DFT results

Crystal  Symmetry  System  Theory  Remark  Ionization potential (semilocal DFT) [eV]  Semi-local DFT electron affinity (EA) [eV]
Cs2 Ni1 Te3  Cmcm, orthorhombic  (110) surface plane  r2SCAN+rVV10  the crystal distorts in a learned potential  3.02  2.73
As1 Ga4 In3 O13  R-3, rhombohedral  (0001) surface plane  r2SCAN+rVV10  -  9.55  8.05